Mn4Co8ZnIn3 (Pm-3m) / LDA / bulk modulus B: 212 GPa
La₄Ti₃O₁₂ (R3̄, No. 148), substitutional Ba impurity at the La site (6-fold site), 1 in 12 / r²SCAN / cell length a: 5.576 Å / c: 26.38 Å / atomic volume change ΔΩ/Ω_0: 1.127 %
eta-Ti₄Cu₂O, substitutional H impurity at the O site, 1 in 4 / GGA-PBEsol / substitution energy: 5.57 eV
Ta₃WCo₈ (P3m1, No. 156) / rev-vdW-DF2 / electronic density of states near the Fermi level (within about 0.4 eV): 1.459 states/eV per atom
AuCu6Sn5 (P-6m2), neutral Cu interstitial, 36-atom cell / HSE / electronic density of states near the Fermi level (within about 0.4 eV): 0.297 states/eV per atom
NbVB (I4/mmm, No. 139), (100) face, 6.6 Å film / r2SCAN+D3(BJ) / electronic density of states near the Fermi level (within about 0.2 eV): 0.774 states/eV per atom
Zr₃Fe (P4/mmm, No. 123), (110) face, 9.0 Å film / HSE (remark: doubtful) / E_vac − E_F: 3.97 eV
La₂YGaN (P4/mmm, No. 123) / r²SCAN / electronic density of states near the Fermi level (within about 0.4 eV): 0.466 states/eV per atom
CoAsS (Pmn2₁, No. 31), (010) face, 13.6 Å film / HISS / calculated VBM–CBM gap: 0.00 eV [experiment: bulk CoAsS (cobaltite, Pca21): band gap = 0.6 eV (298 K)]
Sr₂HfAlO₆ (Fm3̄m, No. 225), substitutional Zr impurity at the Sr site, 1 in 8 / r2SCAN+D3(BJ) / electronic density of states near the Fermi level (within about 0.4 eV): 0.441 states/eV per atom
CsB₃H₃ (Fm3̄m, No. 225), neutral B vacancy, 28-atom cell / r²SCAN / total spin moment per cell: 0.999 μB / largest on-site spin moment: 0.136 μB
SnZnSSe, substitutional Br impurity at the Se site in a sheet, 11.1% Br / r²SCAN (remark: doubtful) / total spin moment per cell: 0.500 μB / largest on-site spin moment: 0.035 μB